First-principles data

crystal, symmetry, case, functional, surface energy γ [J m-2]
(100)-oriented PtNiGeSi surface, #31, 3.5 Å thick film, PBEsol, 1.41